First-principles data

RPBE run on interstitial F at the coincidence interface of tetragonal MoSi2(110) with O-terminated α-quartz SiO2(0001), one solute atom per 1.59 nm², matched at 9:7 surface cells, rotated by 19°, SiO2 strained by 4.4% and 4% (remark: not checked against measurements; an idealized interface, with no sites tried inside the SiO2; the partner has distorted) finished: segregation energy at the most stable site, relative to an interstitial site in bulk MoSi₂ (negative = favourable) = -6.46 eV
r2SCAN run on interstitial H at the (103)[010] symmetric tilt grain boundary in C11b MoSi2, most stable interstitial site, one solute atom per 0.99 nm² (remark: not checked against measurements) finished: energy of the segregated solute minus that of the solute at an interstitial site in bulk MoSi₂ = 0.05 eV